DFT results

AlHCl* → AlCl* + H* on Al/Ru-terminated RuAl(110) by rev-vdW-DF2 (remark: this method missed its lab check; the top lies below the separated reactants or products) -> reaction barrier measured from the adsorbed reactant 0.03 eV
t-phase HfO2 (space group P42/nmc) with 6.25 cation% Sr and 12.5 cation% Ta, fully relaxed, single Hf26Ta4Sr2O64 SQS by r²SCAN+rVV10 (remark: the tetragonal cell is distorted, and is tetragonal only on average) -> V per cation 33.38 Å³